DFT-HSE06 predicts that B at the Se position in ordered Mg0.25Zn0.75Se in P-43m, #215 (alloy with an ordered atomic arrangement) has an emission FWHM at 300 K for electron capture in charge state 0 of 0.43 eV.

DD-RSH-CAM predicts that Pd at the Ga position in ordered Ga0.25Al0.75P in P-43m, #215 (alloy with an ordered atomic arrangement) has an emission FWHM at 300 K for electron capture in charge state 0 of 0.26 eV.